DFT results

| crystal | symmetry | method | result |
|---|---|---|---|
| monoclinic lithium palladium gold oxide LiPdAu2O4 | C2/m, no. 12 | r²SCAN | number of electrons in occupied 4d states per Pd atom 7.9; barycentre of the filled part of the Pd 4d band referenced to the Fermi energy -4.13 eV; number of electrons in occupied 5d states per Au atom 9.2; barycentre of the filled part of the Au 5d band referenced to the Fermi energy -4.01 eV; number of electrons in occupied 2p states per O atom 4.9; barycentre of the filled part of the O 2p band referenced to the Fermi energy -3.59 eV |
| orthorhombic cesium iron oxide Cs5Fe3O6 | P212121, no. 19 | r²SCAN+U | number of electrons in occupied 5p states per Cs atom 5.9; mean energy of the filled cesium 5p states measured from the valence band edge -8.58 eV; number of electrons in occupied 3d states per Fe atom 6.0; mean energy of the filled iron 3d states measured from the valence band edge -3.69 eV; number of electrons in occupied 2p states per O atom 5.3; mean energy of the filled oxygen 2p states measured from the valence band edge -2.27 eV |